DFT results

formula  space group  method  result
CoPd<sub>2</sub>Au  R-3m  DFT (r2SCAN)  site-resolved magnetic moment (Co) 2.27 μ_B; site-resolved magnetic moment (Pd) 0.24 μ_B
CrRh<sub>3</sub>Ga<sub>2</sub>  P-3m1  r2SCAN with spin–orbit coupling  anisotropy constant K 0.38 MJ/m³; magnetic anisotropy energy (MAE) 0.20 meV per magnetic atom
C12H14CaN2O8  C2/m  r2SCAN+rVV10  hole mass 4° off the a-axis 1.1 m_0; m*<sub>h</sub>,b 1.7 m_0; hole effective mass m<sub>h</sub>* at 4° from the (001) normal 10 m_0
Ba<sub>2</sub>Ir<sub>2</sub>Ga<sub>2</sub>B  C2/m  DFT (r2SCAN)  volume per atom 23.9 Å3/atom
Hf<sub>6</sub>RhGa<sub>2</sub>  P-62m  DFT (r2SCAN)  interband ε<sub>2</sub> averaged over 800–2500 nm 29
GaLa4PS2  P2/m  r2SCAN+rVV10  ΔE<sub>f</sub> -1.81 eV per atom
C<sub>6</sub>H<sub>4</sub>CsNO<sub>3</sub>  P2<sub>1</sub>/c  r2SCAN+rVV10  magnitude of the N quadrupole coupling constant 1.79 MHz; highest N NQR frequency 1.70 MHz
Fe<sub>3</sub>NiIr<sub>2</sub>  Cmmm  DFT (r2SCAN)  stiffness matrix element C<sub>44</sub> 164 GPa; stiffness matrix element C<sub>55</sub> 163 GPa; stiffness matrix element C<sub>66</sub> 155 GPa